Computed values

Within ωB97M-V//r2SCAN+rVV10, adsorbed TiI₄ on a bare α-Al₂O₃ (0001) surface (intact molecule, surface coverage 0.73 nm^-2) (remark: not checked against measurements; partly dissociated, with a bond stretched by over 18%; at best metastable, as a reacted form is lower in r2SCAN+rVV10) is found to have a binding energy to the surface (negative if bound) of -3.31 eV.
an adatom of Ni on free-standing monolayer GaS was studied in r2SCAN+rVV10 with spin–orbit coupling (remark: the same atoms are lower as another defect; such values missed their lab check), where its acceptor ionization energy (0/−) equals 2.87 eV, its (0/−) defect level below the bottom of the conduction band equals -0.07 eV and its vacuum-referenced (0/-1) charge transition level equals -3.62 eV.
Within r2SCAN meta-GGA, a sulfur–vacancy defect pair (S_O–V_Zn) in zinc(II) oxide (charge -2, atom: Zn with 3 O at 1.98 to 1.99 Å and 1 S at 2.24 Å, 2.2 Å from the defect) is found to have a Zn Bader charge q (ground state) of 1.15 e and a Δq_Bader(Zn) relative to the pristine bulk of -0.12 e.
Within rev-vdW-DF2, an ordered monolayer of the thiol C8H18S (R-SH → RS* + ½ H2, R = octyl) on bare (111)-oriented gold surface (packing density 4.58 molecules/nm², 1 per supercell) (remark: not checked against measurements; without the herringbone reconstruction) is found to have a φ (uncoated substrate) of 5.44 eV.
MoCl2 adsorbed on Mo(110) precovered with 7.1 Cl per nm² (1.12 nm² cell) was studied in RPBE//rev-vdW-DF2 (remark: the same calculation in rev-vdW-DF2 missed its lab check on clean surfaces; the layer rearranges into a higher form than its reference, and a lower one may exist), where its formation energy (reference species: Mo(s), HCl(g), H₂(g)) equals 0.22 eV and its ΔE_ads relative to the clean surface (positive = weaker adsorption) equals 2.41 eV.
gaseous GeMe(NH2)2⁺ (singlet, cation of: diamido(methyl)germanium) was studied in ωB97X-D3(BJ), where its distance between the germanium and carbon atoms equals 1.905 Å, its Ge(center)–N(ligand) distance equals 1.746 Å, its C–Ge–N valence angle equals 122 degrees and its bond angle ∠(N–Ge–N) equals 116 degrees.
The reaction Ge-H* + SiH3Me → Ge-SiH2Me* + H2 (SiH3Me = methylsilane) on (2×1)-reconstructed Si₀.₅Ge₀.₅(100) with each dimer atom capped by one H (A = 1.22 nm² per cell) was studied in r2SCAN+rVV10 (remark: not checked against measurements; one random arrangement of the alloy), where its energy of the adsorbed products relative to the separated reactants equals -0.35 eV, its net reaction energy with reactants and products at infinite separation equals -0.33 eV and its desorption energy of the gaseous by-product equals 0.02 eV.
the gas-phase dissociation GeH2(NMe2) → GeH(NMe2) + H was studied in PBE0-D3(BJ)//ωB97X-D3(BJ) (remark: not checked against measurements), where its bond dissociation energy at 0 K equals 1.71 eV.
scission of SiH₃CH₂CHCH₂* into SiH₂CH₂CHCH₂* and H* on the (100) face of the δ phase of Ni₂Si terminated by Ni (axes b < a < c) was studied in harmonic transition-state theory on RPBE//rev-vdW-DF2 (remark: it probably has a faster way to split), where its decadic logarithm of the forward rate coefficient in s⁻¹ at 200 °C equals 12.9, its decadic logarithm of the forward rate coefficient in s⁻¹ at 300 °C equals 13.0, its decadic logarithm of the forward rate coefficient in s⁻¹ at 400 °C equals 13.0, its log10 of the reverse rate constant in s⁻¹ at 300 °C, per site at unit coverages equals 11.2 and its base-10 logarithm of the reactive sticking coefficient at 300 °C equals 0.0.
Substitutional Pb on the Ge site at the (111) intrinsic stacking fault in germanium [Fd3̄m] (charge state 0, relative to its bulk site) was studied in r2SCAN (VASP) (remark: not checked against measurements), where its relative energy of the site with local hexagonal stacking at a distance of 0.4 Å from the middle of the fault equals -0.058 eV, its relative energy of the site with local hexagonal stacking at a distance of 2.9 Å from the middle of the fault equals -0.043 eV, its site energy at 3.7 Å from the fault center (cubic stacking) equals -0.009 eV and its site energy at 10.3 Å from the fault center (cubic stacking) equals 0.000 eV.
Disorder due to antisite defects in Al₃Pd₂ [P3̄m1] (LRO parameter 0.00, ordered = 1, random = 0, no phonons, orientation-averaged) was studied in LDA + Kubo-Greenwood on PBEsol geometries (remark: not checked against measurements; the lattice partly rebuilt itself on relaxing; a cell changed shape, which a film might not allow; not fully relaxed), where its residual resistivity ρ_0 equals 113 uOhm cm.
pseudomorphic Ru on Zn(0001) (2 monolayers) was studied in r2SCAN+rVV10, where its work function Φ equals 5.16 eV, its d_min(first layer–Zn_sub) equals 2.69 Å, its net Bader charge per atom of the first layer equals -0.06 e, its magnitude of the Hirshfeld spin moment per top-layer atom equals 0.02 Bohr magnetons and its surface-layer d-band centre with respect to the Fermi level equals -1.82 eV.
the gas-phase reaction IrBr4 → IrBr3 + Br was studied in a collision-limit estimate on r2SCAN-D4//PBE0-D3(BJ) (remark: not checked against measurements; a ground state's spin is unsure), where its upper-bound log10 k(p→∞) at 200 °C, with k in s⁻¹ equals -5.7, its upper-bound log10 k(p→∞) at 300 °C, with k in s⁻¹ equals -1.8 and its upper-bound log10 k(p→∞) at 400 °C, with k in s⁻¹ equals 1.0.
The reaction WCl5 → WCl4* + Cl* on Co (0001), bare (supercell area 0.84 nm², p_gas = 10 Pa) was studied in transition-state theory on rev-vdW-DF2//r2SCAN+rVV10 (remark: this method missed its lab check on sticking probabilities; its electronic state is in doubt; the product can fall back, so it assumes a further step that takes 1 s), where its lg(r_net / s⁻¹) per site, competing pathways excluded, T = 150 °C equals 4.1, its lg(r_net / s⁻¹) per site, competing pathways excluded, T = 250 °C equals 3.9, its lg(r_net / s⁻¹) per site, competing pathways excluded, T = 350 °C equals 3.6 and its lg(r_net / s⁻¹) per site, competing pathways excluded, T = 450 °C equals 3.1.
Within binary-encounter-Bethe (BEB) theory on Hartree-Fock orbitals with an ωB97M-V threshold, gaseous Pd(hfac)2 (name: bis(hexafluoroacetylacetonato)palladium) (remark: not checked against measurements; Hartree-Fock's electronic state may differ from DFT's) is found to have a total electron-impact ionization cross section at the peak of 33.0 Å² and an energy of the electron-impact ionisation cross-section maximum of 114 eV.
Within LAK on r2SCAN geometries, a Ga atom (bonded to 4 O at 1.85 to 1.88 Å) (the higher in coupling of 2 such) in In-Ga-Zn oxide (amorphous, 1:3:2 metal atomic ratio) (non-defective cell, melt-quench realization 7) (remark: such values missed their lab check; a learned potential made the glass) is found to have a nuclear quadrupole coupling constant C_Q of ⁷¹Ga of 15.8 MHz.
Within ωB97X-D3(BJ), gaseous GaHMe2⁺ (doublet, cation of: hydridodimethylgallium) is found to have a Ga(center)–H(ligand) distance of 1.533 Å, a shortest central atom–ligand distance d(Ga–C) of 1.920 Å, a maximum centre-to-ligand Ga–C distance of 2.359 Å, a bond angle ∠(C–Ga–C) of 102 degrees, a minimum C-Ga-H angle of 98 degrees and a largest angle subtended at Ga by C and H of 159 degrees.
Within transition-state theory on ωB97M-V, the gas-phase reaction Zr(MeCp)2Me(OMe) + NH3 → Zr(MeCp)2Me(NH2) + MeOH (remark: not checked against measurements; the saddle lies below the separated products; the barrier from the reactants' complex may be much higher) is found to have a lg(k′/s⁻¹) at 200 °C and 100 Pa coreactant partial pressure, pseudo-first-order of -6.2, a lg(k′/s⁻¹) at 300 °C and 100 Pa coreactant partial pressure, pseudo-first-order of -4.9 and a lg(k′/s⁻¹) at 400 °C and 100 Pa coreactant partial pressure, pseudo-first-order of -4.0.
Within HSE06 hybrid DFT, an O vacancy near the interface of amorphous Al2O3 on amorphous SiO2 (0.5 Å into the amorphous SiO2 from interface 1, at a site bonded to 1 Al + 1 Si, Fermi level at the VBM of amorphous Al2O3, against O2 molecules) (remark: one site in one model; not checked against measurements) is found to have a formation energy of the defect with charge q = +2 of 1.03 eV, a formation energy of the defect with charge q = +1 of 3.72 eV and a formation energy of the defect with charge q = 0 of 5.16 eV.
Within a collision-limit estimate on PBE0-D3(BJ), the gas-phase reaction SnH3Cl → SnH3 + Cl (remark: not checked against measurements) is found to have an upper-bound log10 k(p→∞) at 200 °C, with k in s⁻¹ of -25.8, an upper-bound log10 k(p→∞) at 300 °C, with k in s⁻¹ of -18.4 and an upper-bound log10 k(p→∞) at 400 °C, with k in s⁻¹ of -13.3.
a freestanding rutile-type TiO₂ (P42/mnm) nanosheet with (001) faces and a thickness of 10 cation layers (bare surfaces) was studied in r2SCAN+rVV10 (remark: not checked against measurements; the k-mesh can miss a band edge), where its ionisation energy I (mean of top and bottom faces) equals 6.29 eV, its depth of the conduction band minimum below the vacuum level, averaged over both faces equals 3.70 eV and its computed band-gap energy (counting any surface states) equals 2.59 eV.
A free-standing 0.61 nm thick (111) film of CoSi2 [Fm-3m] (6 atomic layers, both faces Si-terminated and cut 0.77 Å above the next Co layer, 300 K, current along [1-21]) was studied in RPBE on rescaled r2SCAN geometries (remark: not checked against measurements), where its ballistic conductance per unit width for a Fermi level shift of -0.2 eV equals 9.70 G₀/nm, its ballistic conductance per unit width for a Fermi level shift of -0.1 eV equals 8.93 G₀/nm, its ballistic conductance per unit width for a Fermi level shift of +0.1 eV equals 7.09 G₀/nm and its ballistic conductance per unit width for a Fermi level shift of +0.2 eV equals 6.10 G₀/nm.
Within HSE06 (partly with r2SCAN force constants) + T-matrix and Boltzmann transport, tungsten replacing hafnium (W_Hf) in baddeleyite-type hafnia (1 × 10²⁰ defects per cm³ in the +2 charge state, phonon-carrier scattering not included, axes chosen so that a < b < c) (remark: the same calculation in r2SCAN missed its lab check on dopants that give free carriers; the defect's scattering is probably a little low; the change in the bonds probably reaches beyond the atoms calculated; the host's anharmonic force constants fit less well than usual) is found to have a lattice contribution to the thermal conductivity parallel to a at room temperature of 12.3 W/(m K), a lattice contribution to the thermal conductivity along [010] at room temperature of 13.1 W/(m K) and a κ_lat normal to the ab plane at room temperature of 10.5 W/(m K).
Within PBE0-D3(BJ)//ωB97X-D3(BJ), the loss of CH₂OH from CF₃CH₂OH to give CF₃ in the gas phase (parent molecule: 2,2,2-trifluoroethanol) (remark: not checked against measurements) is found to have a bond dissociation energy at 0 K of 3.88 eV.
rutile-type TiO₂ with 1 Bi and 1 Ta substituted on the Ti sublattice per 8-formula-unit cell (minimum-energy configuration among those examined, no residual stress, sp. gr. Cm, rutile parent-cell axes (a ≤ b)) was studied in DFT-LDA (remark: not checked against measurements; the cell is polar, so this may be a frozen ferroelectric's response; undoped rutile TiO2 comes out much too soft; includes local shifts around the defects), where its ionic contribution to the polarization based on formal charges equals 17.3 μC/cm2.
MoO2Cl2 adsorbed on a full inhibitor layer of acetic acid (bound by AcOH + OH* → C2H3O2* + H2O; 3.4 per nm²), less one molecule per cell, on amorphous SiO2 with 4.1 OH per nm² (1.45 nm² cell, gas at 10 Pa) was studied in transition-state theory on ωB97M-V//r2SCAN+rVV10 (remark: not checked against measurements; one patch of a glass that a learned potential made; the slab has a lower form; with estimated vibrations), where its log10 of the equilibrium site occupancy (fraction of sites) by the intact molecule at 400 °C, neglecting reactions equals -7.0.
Mo(NH)Cl₄_ads → MoCl₄_ads + NH_ads on Mo₂N(001) (β phase, Mo/N surface termination) was studied in rev-vdW-DF2 (remark: this method puts whole depositions too far uphill), where its reaction energy at infinite separation of the adsorbed species equals -0.49 eV.
Within rev-vdW-DF2, an ordered monolayer of the carboxylic acid C13H10O2 (R-COOH → RCOO* + H*, R = biphenyl-4-yl, H* on a surface anion) on bare Cu2O(111) (4.84 molecules per nm², 3 per cell) (remark: this kind of calculation missed its lab check; such tilts were far too large; a non-stoichiometric surface may be more stable; not every molecule is bonded to the surface; protons moved, so the layer isn't quite the equation's product; includes a rearrangement of the surface) is found to have an average angle between the molecular tails and the surface normal of 15.3 degrees.
CH3CH(CH3)OH adsorbed on N/Ti-terminated TiN(100) was studied in rev-vdW-DF2, where its vibrational zero-point energy change accompanying adsorption equals 0.04 eV, its net Bader charge of the adsorbate equals -0.04 e, its adsorption-induced work function change at a coverage of one adsorbate per 1.07 nm² equals -0.46 eV and its ω_max of the adsorbate (harmonic) equals 3487 cm⁻¹.
Within r2SCAN-D4/SMD//B3LYP-D4, the wet chemical oxidation of the Si-Sn bond in SiGeSn (cluster model Si(OH)₃-SnH₃) by aqueous H₂O₂ (3 extra explicit H2O, [etchant] = 1 M, multistep oxidation pathway) (remark: this method missed its lab check; the change with temperature is unreliable) is found to have a per-bond log10 TST rate (rate in s⁻¹) for 1 M etchant at T = 80 °C of 3.1.
Within a collision-limit estimate on PBE0-D3(BJ), the gas-phase reaction Sn(CH2SiMe3)Cl3 → SnCl3 + CH2SiMe3 (remark: not checked against measurements) is found to have an upper-bound log10 k(p→∞) at 200 °C, with k in s⁻¹ of -11.1, an upper-bound log10 k(p→∞) at 300 °C, with k in s⁻¹ of -5.6 and an upper-bound log10 k(p→∞) at 400 °C, with k in s⁻¹ of -1.7.
host Hf-O bond close to the interface of an amorphous HfO₂ film on amorphous In₂O₃ (2.0 Å into the amorphous HfO2 from interface 1, total charge 0, reaction: Hf-O + H2O → Hf-OH + H-O) was studied in r2SCAN meta-GGA (remark: one path at one site in one model; the bonds that change differ from those named; may include a change elsewhere in the stack; only H's modes are counted, with one too many at the saddle; not checked against measurements), where its ZPE correction to the forward barrier (H) equals 0.007 eV, its ZPE correction to the forward barrier (D) equals 0.005 eV, its ΔZPE of the reverse barrier with hydrogen equals 0.011 eV, its ΔZPE‡_rev (D) equals 0.008 eV, its zero-point energy correction to the reaction energy, with hydrogen equals -0.004 eV and its ΔZPE of reaction for D equals -0.003 eV.